We ran DFT (r2SCAN) on an O atom (bonded to 2 In and 1 Zn; 1.80 Å from the defect) at interstitial H (charge -1; as a hydroxyl; nearest metals Ga at 2.5 Å, Zn at 2.7 Å, In at 2.8 Å, In at 3.1 Å and In at 3.1 Å) in low-density a-InGaZnO$_{4}$ (ρ = 4.75 g/cm³) (remark: such values missed their lab check; a learned potential made the glass; metals trap two of the electrons, and in HSE06 such forms are almost never as stable as charge +1; includes a lasting rearrangement of the glass) and found that its quadrupole coupling C_Q of ¹⁷O is 3.88 MHz and its field-gradient asymmetry η is 0.41. We ran HSE06 on r2SCAN geometries on an O atom (bonded to 3 Ga at 1.81 to 1.90 Å) (the lower in coupling of 2 such) in a-Ga$_{2}$O$_{3}$ (defect-free, quenched sample 1) (remark: such values missed their lab check; a learned potential made the glass) and found that its quadrupole coupling C_Q of ¹⁷O is 5.51 MHz.